{"compound": "(NH2 + H)/AlN(10-10) at a coverage of one NH2 on each surface Al and one H on each surface N", "system": "reaction N-H* + N-Ti(NH2)3* → (N)2Ti(NH2)2* + NH3 (condensation; following N-H* + TiCl4 → N-TiCl3* + HCl and then N-TiCl3* + NH3 → N-TiCl2(NH2)* + HCl and then N-TiCl2(NH2)* + NH3 → N-TiCl(NH2)2* + HCl and then N-TiCl(NH2)2* + NH3 → N-Ti(NH2)3* + HCl; the grafted Ti is bonded to one NH and one NH2 of the surface), 0.93 nm² supercell", "method": "HSE06-D3(BJ)//r2SCAN+rVV10", "lowest unoccupied energy level of the product slab with respect to vacuum, without any gaseous by-product [eV]": -1.21}
{"compound": "α-cristobalite SiO2(101) at a hydroxyl coverage of 4.9 nm⁻² (one OH per silanol Si)", "system": "reaction Zn-O-H* + Sn(NMe2)4 → Zn-O-Sn(NMe2)3* + HNMe2 (next cycle's ligand exchange; following O-H* + ZnMe2 → O-ZnMe* + CH4 and then O-ZnMe* + H2O → O-Zn(OH)* + CH4; the grafted Zn is bonded to one O and one OH of the surface), 1.63 nm² supercell", "method": "HSE06-D3(BJ)//r2SCAN+rVV10", "lowest unoccupied energy level of the product slab with respect to vacuum, without any gaseous by-product [eV]": -1.09}
{"compound": "hydrogen-terminated silicon (110) with one Si-H bond per top-layer atom", "system": "etch step (*Si)(*SiH)2SiH + H2O(g) + NH3(g) → (*Si)(*SiH)2Si(OH) + H2(g) + NH3(g) (H2O replacing H, with NH3 as the proton's relay), 1.25 nm² surface cell", "method": "HSE06-D3(BJ)//r2SCAN+rVV10", "remark": "its k-points omit Γ, so the gap may be too wide", "vacuum-aligned lowest unoccupied level of the product slab, free of gaseous products [eV]": -3.11}
{"compound": "uncovered GaAs (110) crystal face", "system": "etch step *Ga + *AsH2 + HBr(g) → *Ga-Br + AsH3(g) (HBr turning AsH2 into AsH3; once the site has reacted with 2 HBr), 1.35 nm² surface cell", "method": "r2SCAN+rVV10", "remark": "its k-points omit Γ, so the gap may be too wide", "vacuum-aligned lowest unoccupied level of the product slab, free of gaseous products [eV]": -4.46}
{"compound": "OH/NH-terminated β-Si3N4(0001) (6.0 OH/nm², 6.0 NH/nm²)", "system": "etch step (*N)Si(OH)3 + H2O(g) + H2O(g) → *NH + H2O(g) + Si(OH)4(g) (H2O breaking the last Si-N back bond, with a second H2O as the proton's relay; once the site has reacted with 2 H2O), 1.50 nm² surface cell", "method": "r2SCAN+rVV10", "remark": "one edge is a state of the slab's back; the reference surface relaxed to a lower form; the surface is metastable, as it has a lower form", "vacuum-aligned lowest unoccupied level of the product slab, free of gaseous products [eV]": -1.81}
{"compound": "hydrogen-terminated germanium (111) with one Ge-H bond per top-layer atom", "system": "etch step (*Ge)3GeH + MeOH(g) → (*Ge)3Ge(OCH3) + H2(g) (MeOH replacing H), 1.25 nm² surface cell", "method": "HSE06-D3(BJ)//r2SCAN+rVV10", "remark": "its k-points omit Γ, so the gap may be too wide", "vacuum-aligned lowest unoccupied level of the product slab, free of gaseous products [eV]": -3.04}